At the DFT (PBEsol) level, monoclinic PdPtSe4 (P21/c) shows a K_0 of 111 GPa.
According to HSE06 hybrid DFT, a gallium-on-boron substitution in cubic Mn2Co21B6 (Fm-3m) (substitution level 1/6) (remark: doubtful: it includes the strain energy of another functional's geometry) has a ΔE_sub of 1.91 eV.
At the r2SCAN meta-GGA level, the (100) surface of CaHfV2O8 (I-4m2) (10.5 Å film) shows an E_surf of 0.55 J/m2.
At the rVV10 level, a sheet of rhombohedral Co3NiO8 (R-3m) (layer count 1) shows a density of states within about 0.2 eV of the Fermi energy of 0.629 states/eV per atom, a spin polarization ratio near the Fermi energy of -90.37 % and a highest spin moment of any atom of 0.743 μB.
At the MS1 level, a silver-on-gold substitution in δ-AuSn (dopant: Ag, 12.5%) shows a density of states within about 0.4 eV of the Fermi energy of 0.362 states/eV per atom.
According to TASK, a neutral Al-on-Pt antisite in PtNi3Al4 (I4/mmm) (32-atom cell) has a density of states within about 0.4 eV of the Fermi energy of 0.337 states/eV per atom.
At the r2SCAN+SOC level, a (100) slab of orthorhombic TiPt5 (Cmmm) (9.7 Å slab) shows a work function of 5.14 eV.
According to HSE12s+SOC, a (100) slab of tetragonal In2Ga2AlAs5 (I-4m2) (8.2 Å slab) has an electron affinity (EA) of 3.83 eV.
According to DFT (PBEsol), P substituting for Se (next to 1 Mn and 2 Pt) in a sheet of MnPt2Se6 (1 in 18) has a ΔE_sub of 0.92 eV.
At the TM level, a neutral vacancy on the phosphorus sublattice in tetragonal Sr4SnP (P4/mmm) (24-site supercell) shows a density of states within about 0.4 eV of the Fermi energy of 0.502 states/eV per atom.
At the BEEF-vdW level, HfIrIn (P-62m) shows a density of states within about 0.4 eV of the Fermi energy of 0.482 states/eV per atom.
According to vdW-DF3-opt2, MgCd4Se5 (Cm) has a CBM effective mass of 0.08 m_0.